Calculated properties

compound & space group & system & method & remark & CBM effective mass [m_e] & measured \\
\hline
C & C2/m & uniaxial strain ε = -1% along [100] & DFT-PBEsol & - & 0.44 & unstrained C (diamond, Fd-3m): electron mass 0.386 m_e (single crystal, conductivity, time-resolved cyclotron resonance) \\
InAl$_3$SbAs$_3$ & P3m1 & -2% biaxial strain parallel to (0001) & TM & - & 0.11 & - \\
In$_2$S$_3$ & R-3c & uniaxial strain ε = +0.75% along [0001] & DFT-HSE06 & - & 0.11 & - \\
Ga2AlB2N5 & Imm2 & +5.4% shear strain between [010] and [001] & DFT-r2SCAN & doubtful & 0.45 & - \\
C$_2$H$_6$Zn & P2$_1$/c & under an applied pressure of 1 GPa & r²SCAN+D4 & - & 0.97 & - \\
Ag$_2$Al$_2$STe$_3$ & P1 & ordered, space group P1, 42% unlike pairs & DFT-r2SCAN & - & 0.18 & - \\
C$_2$H$_6$N$_{10}$O$_2$ & P-1 & -1% biaxial strain parallel to (001) & r²SCAN+D4 & doubtful & 4.48 & - \\
C$_{10}$H$_6$Ga$_2$F$_4$N$_4$ & C2/m & uniaxial strain ε = +1.5% along [001] & r²SCAN+D3(BJ) & - & 3.09 & - \\
SnZn$_5$S$_3$TeSe$_2$ & Cm & - & DFT-PBEsol & - & 0.47 & - \\
Mg3Sc2O6 & R3m & - & r²SCAN+rVV10 & - & 0.78 & - \\
beta-WO$_3$ & Pbcn & under an applied pressure of 4 GPa & DFT-r2SCAN & doubtful: the result may have an error that comes from the set-up or the analysis & 0.45 & WO3 (P21/c) at ambient pressure: electron mass 0.9 m_e (298 K, approximate value) \\
karrooite (MgTi$_2$O$_5$) & Cmcm & +1.6% biaxial strain parallel to (010) & DFT-PBEsol & doubtful & 1.62 & - \\
NaLiTa$_2$S$_4$ & P-3m1 & - & DFT-HSE06 & - & 0.49 & - \\
Cs2SnCl3Br & I4mm & - & DFT-r2SCAN & - & 0.27 & - \\
C$_{18}$H$_{16}$N$_2$S$_4$ & P-1 & - & HSE06+D3 & - & 1.04 & - \\
ScInO$_3$ & P2/m & - & DFT-PBEsol & - & 0.56 & - \\